We ran r2SCAN with spin–orbit coupling on the Rb-In compound RbIn4 [#139] (after r2SCAN structural relaxation) and found that its vF (Fermi-surface average) is 9.22 ×10⁵ m/s.
We ran r2SCAN-D4/SMD//B3LYP-D4 on hydrolysis of the Hf–N bond by liquid water in the Hf(OH)3-NH2 cluster model of an oxidized hafnium nitride surface (hydrolyzed in pure water, 3 more waters included explicitly) (remark: this method missed its lab check; the metal has fewer neighbors than in many solids, so may react far more easily than its film; the metal may hold too few waters; ωB97M-V's barriers on metals are below measured ones) and found that its activation free energy at 25 °C (largest rise from the reactants or any earlier minimum) is 51.3 kJ mol⁻¹ and its decadic logarithm of the Eyring–Polanyi rate per bond in s⁻¹ at 25 °C in neat water is 3.8.
When Zr incorporated on the B sublattice in cubic AsB [#216] (q = +1, with off-site relaxation of the zirconium atom) is calculated with PBEsol (partly with r2SCAN force constants) + T-matrix (remark: not checked against measurements; from a small supercell, whose images affect the defect strongly), the phonon frequency at the scattering resonance is 3.1 THz.
We ran DD-RSH-CAM on interstitial N in tungsten oxide WO3 [#14] and found that its nearest-neighbour N–O distance, charge state +3 is 1.20 Å, its nearest-neighbour N–O distance, charge state +1 is 1.16 Å and its nearest-neighbour N–O distance, charge state 0 is 1.26 Å.
We ran PBEsol (partly with r2SCAN force constants) + T-matrix and Boltzmann transport on the N vacancy in aluminum nitride AlN (q = +1, defect density 1×10²⁰ cm⁻³, without phonon-carrier scattering, orientational average) (remark: the same calculation in r2SCAN missed its lab check on dopants that give free carriers; the defect's scattering is probably a little low; a lower structure may have been missed; this charge state may not be the stable one) and found that its lattice thermal conductivity κL at 200 K is 260 W m-1 K-1, its lattice thermal conductivity κL at 400 K is 126 W m-1 K-1 and its lattice thermal conductivity κL at 600 K is 86.0 W m-1 K-1.
When interstitial Si in cubic BP (uncharged) is calculated with r²SCAN, the dNN(Si–B) is 1.89 Å, the radial force constant of the shortest Si–B pair is 15.7 eV/Å², the dNN(Si–P) is 2.06 Å, the radial force constant of the shortest Si–P pair is 18.7 eV/Å², the Si–B distance (2nd to 3rd nearest B atoms) is 2.24 Å and the bond-stretching force constant between silicon and each of its 2nd to 3rd closest boron atoms is 3.2 eV/Å².
We ran PBEsol ΔSCF on r2SCAN geometries on Sn on Ga's site next to interstitial F in InGaZnO4 [P2/m] (Ga and Zn ordered in rows, charge 0, atom: O with 1 Ga at 1.91 Å, 2 Zn at 2.04 to 2.05 Å and 1 Sn at 2.14 Å, 2.1 Å from the defect) (remark: such values missed their lab check) and found that its O 1s core-level shift relative to the same site in the perfect crystal is 0.36 eV and its O 1s XPS chemical shift vs. the mean of all oxygen sites in the defect-free crystal is 0.46 eV.
We ran scalar-relativistic r2SCAN on a pair of neutral Be and Hf atoms in vacuum (ΔE = E_pair − ΣE_atom, lowest electronic state identified) (remark: not checked against measurements; lacks spin-orbit coupling, which matters here) and found that its interatomic potential at 2.2 Å is -0.873 eV.
When the 90° Shockley partial in GaSb [F-43m] (Burgers vector 1/6⟨112⟩, line along ⟨110⟩, glide plane (111), core structure: glide set, with the single-period reconstruction, dipole array with cores 21 Å apart) is calculated with r²SCAN (remark: not checked against measurements), the minimum Voronoi atomic volume deviation from the bulk value in the Ga dislocation core is -5.7 % and the maximum Voronoi volumetric strain of an atom at the Ga core, relative to bulk is 6.0 %.
We ran r2SCAN+rVV10 on H2S adsorption on Si(100)-2×1 with a single H on each atom of every dimer (not dissociated, surface concentration 0.85E14 cm-2) (remark: not checked against measurements) and found that its binding energy to the surface (negative if bound) is -0.19 eV.
When a substrate-free ZrO2 film with a thickness of 5 cation layers, cut parallel to the (111) plane of the polar Pca21 crystal (polarization along c, H2O adsorbed on both sides, 5 per side per 46 Å² surface cell) is calculated with r2SCAN on r2SCAN+rVV10 geometries (remark: not checked against measurements; some molecules are loosely bound and turn easily; sensitive to the arrangement of H), the vacuum level difference between the polar faces (positive minus negative) is -2.07 eV.
When the aqueous oxidation of the Ge-Ge bond of GeH3-GeH3 (a cluster model of germanium) by HO2⁻ (concerted oxidation with 3 additional explicit waters, etchant concentration 1 mol L⁻¹) is calculated with r2SCAN-D4/SMD//B3LYP-D4 (remark: this method missed its lab check), the G_rel of the reactant complex (RC) at 25 °C, with the infinitely separated reactants set to zero is 19.0 kJ mol⁻¹, the Gibbs energy of the transition state relative to the separated reactants (2 Ge-O bonds form, Ge-Ge breaks, O-O breaks and H transfer, 25 °C) is 80.9 kJ/mol and the free energy of the product complex with respect to the isolated reactants at 25 °C is -324.9 kJ mol⁻¹.